{"compound": "PtNiGeSi(010) surface", "space_group": "P2₁/m", "system": "5.4 Å slab", "method": "PBE", "mean distance to the nearest neighbour [Å]": 2.325, "distance between the film's outermost nuclei [Å]": 3.706, "shortest distance between two atoms [Å]": 2.235}
{"compound": "ferroelectric LiTaO₃", "method": "PBEsol", "static permittivity": 40.6, "experiment": "static permittivity 43 (300 K, at 1 MHz)"}
{"compound": "Mo₃ReS₈", "space_group": "Pmm2", "system": "As-on-S substitution (site 3 of 4), 3.12% As-doped", "method": "r2SCAN+D3(BJ)", "remark": "doubtful: the average over energy may be far from the value at the Fermi level itself, and can even change the other way", "density of states within about 0.4 eV of the Fermi level [states/eV per atom]": 0.226}
{"compound": "Mg₆S₄SeTe", "space_group": "P3m1", "system": "P-on-S substitution (site 2 of 4), on 1 of 16 sublattice sites", "method": "PBEsol", "remark": "doubtful: the moment doesn't fit the electron count, so bands are partly filled on this k-mesh", "net spin moment of the cell [μB]": 0.556, "largest spin moment on one atom [μB]": 0.073}